First-principles data

Within transition-state theory on PBEsol with r2SCAN+rVV10's prefactor, a single Cu adatom on Al(111) with 0.25 ML Si substituted into the top layer (remark: not checked against measurements; the adatom is metastable, as it's lower once it enters or rearranges the surface; it's partly embedded in the top layer; the added element's arrangement is assumed; the prefactor is assumed, and may be tenfold off; only a scale, as the barrier is under 3 kT) is found to have an exchange rate per path with a surface atom at 250 °C of 3.4e+11 s⁻¹ and an exchange rate per path with a surface atom at 400 °C of 5.9e+11 s⁻¹.

Within transition-state theory on r2SCAN+rVV10, one W adatom on strained Cu(110) (εxx = εyy = +1.5%) (remark: not checked against measurements; the adatom is metastable, as it's lower once it enters or rearranges the surface; functionals disagree on its spin; the prefactor is assumed, and may be tenfold off) is found to have an exchange rate per path with a surface atom at 25 °C of 2.2e+10 s⁻¹ and an exchange rate per path with a surface atom at 100 °C of 5.9e+10 s⁻¹.